Calculated properties

formula  symmetry  system  functional  remark  result  expt.
cubic Gd3As5O12  I-43m, no. 217  -  HSE06  -  theoretical direct band gap 4.67 eV  -
rhombohedral AgF2  R-3m, no. 166  -  r2SCAN  the magnetic order is undecided  magnetic moment 0.33 μB/atom  -
ZnAlNS  Pca21  -  HSE06  -  theoretical E_gap 3.78 eV  -
orthorhombic CoGe3  Cmce, no. 64  -  r2SCAN  the magnetic order is undecided  maximum magnetic moment on an individual atom 0.33 μ_B; μ_0M_s 0.00 T; abs((N_↑ − N_↓)/(N_↑ + N_↓)) at E_F 0.00 %; energy gain of the FM state over the most stable alternative spin configuration -1 meV per magnetic atom  -
orthorhombic NbGa2  Pnma, no. 62  -  r2SCAN  -  mass density 8.01 g/cm³; energy above the convex hull of competing phases 0 meV atom⁻¹; E_coh 4.41 eV atom⁻¹; total DOS at the Fermi energy 0.33 per eV per atom  -
monoclinic BeSi4O9  C2, no. 5  -  a learned potential, on a structure that the potential relaxed and DFT didn't  -  volume after relaxation with a machine-learning interatomic potential instead of DFT 12.85 A^3/atom; MLIP energy above competing phases (MLIP-relaxed structure, no DFT relaxation) 35 meV atom⁻¹  -
Zr3SnB5  P-3m1  (0001) surface  r2SCAN  -  surface energy σ 0.55 J m⁻²  -
half-Heusler ZrNiSn  F-43m  temperature: 300, doping: 20  r2SCAN with spin-orbit coupling  -  conductivity effective mass at an electron concentration of 10²⁰ cm⁻³ and 300 K 0.62 m₀; maximum n-type power factor at 300 K (τ = 10 fs) 15.2 μW/(cm K²); maximum n-type power factor along the best axis at 300 K (τ = 10 fs) 15.2 μW/(cm K²); conductivity effective mass at a hole concentration of 10²⁰ cm⁻³ and 300 K 0.99 m₀; power factor S²σ at optimal hole doping at 300 K for a relaxation time of 10 fs 19.3 μW/(cm K²); best-axis power factor S²σ at optimal hole doping at 300 K for a relaxation time of 10 fs 19.3 μW/(cm K²)  -
cubic Fe4GaS8  F-43m, no. 216  -  r2SCAN+rVV10  -  mass density 4.23 g/cm³; energy above the convex hull of competing phases 123 meV atom⁻¹; E_coh 4.13 eV atom⁻¹; total DOS at the Fermi energy 0.31 per eV per atom  -
RbCuSe  Cmcm  -  r2SCAN+rVV10  -  elongation of the Wulff shape 1.6; degree of flatness of the equilibrium particle shape 1.89; percentage of total facet area from the dominant form in the equilibrium morphology 45 %; average surface energy γ_avg of the Wulff particle 0.29 J m⁻²; formation energy of a 5 nm nanoparticle -0.706 eV atom⁻¹; particle sphericity from the Wulff construction 0.78  -
Ti6Ru2C5  R-3m  -  r2SCAN  -  mass density 6.24 g/cm³; energy above the convex hull of competing phases 117 meV atom⁻¹; E_coh 6.83 eV atom⁻¹; total DOS at the Fermi energy 0.34 per eV per atom  -
pyrochlore Sm2Ti2O7  -  -  HSE06  4f levels left out  theoretical E_gap 4.49 eV  band gap 3.5 eV
orthorhombic La2BeO4  Pnma, no. 62  -  derived from HSE06, and from the study of self-trapping (r2SCAN, with the carrier's self-interaction removed), with any spin-orbit correction  -  theoretical conduction band minimum relative to the small hole polaron level, with any spin-orbit correction to E_g 3.53 eV  -
rhombohedral Pt2Se3  R-3m, no. 166  -  r2SCAN+rVV10  -  V/N 20.2 A^3/atom  -
delta-Y2Si2O7  Pnma, no. 62  -  HSE06  -  theoretical direct band gap 7.04 eV; theoretical SOC-corrected band gap 7.04 eV; mass density 4.09 g/cm³; energy above the convex hull of competing phases 11 meV atom⁻¹  Y2Si2O7 (keiviite, monoclinic, thortveitite group, C2/m): density 4.05 g/cm³
tetragonal PbZr31O64  P-42m, no. 111  -  r2SCAN  -  mass density 6.18 g/cm³; energy above the convex hull of competing phases 30 meV atom⁻¹; E_coh 7.39 eV atom⁻¹  -
TlGaO2  R32  -  a fit to the RPA's screening (on r2SCAN's bands)  -  inverse range of the dielectric screening 1.30 Å⁻¹  -
monoclinic Ag23PbTcSb7O32  C2, no. 5  -  r2SCAN  the magnetic order is undecided  maximum magnetic moment on an individual atom 1.63 μ_B; μ_0M_s 0.04 T; energy gain of the FM state over the most stable alternative spin configuration -8 meV per magnetic atom  -
orthorhombic NiRu2Al3  Cmmm, no. 65  -  r2SCAN  -  net transport spin polarization along the majority-spin direction 0.00 %; minimum plasma energy ħω_p over all directions 4.14 eV; maximum directional plasma frequency ω_p,max 5.57 eV; bulk resistivity times mean free path, ρ_0λ 15.3 10⁻¹⁶ Ω m²; product of bulk resistivity and mean free path along the most favourable axis 12.2 10⁻¹⁶ Ω m²; ρλ along the worst axis 20.5 10⁻¹⁶ Ω m²  -
Hf5C3N2  R-3m  (10-110) surface  r2SCAN  on (1 0 −1 10), N next to Hf, H to C and Hf  r2SCAN activation energy for dissociation of adsorbed NH3 0.78 eV; transition-state (TS) energy for NH3 splitting at the r2SCAN level -0.16 eV  -
monoclinic (NH4)3MgZn4In2F15  C2, no. 5  -  r2SCAN  -  formation enthalpy -1.80 eV atom⁻¹  -
tetragonal W7Tc2Si  P4/mmm, no. 123  -  r2SCAN  -  theoretical E_gap 0.00 eV  -
rhombohedral YCuTe2  R3m, no. 160  -  HSE06+D3  -  V/N 27.6 A^3/atom  -
monoclinic NaSr5GeSe5  Pm, no. 6  -  r2SCAN  -  V/N 30.3 A^3/atom  -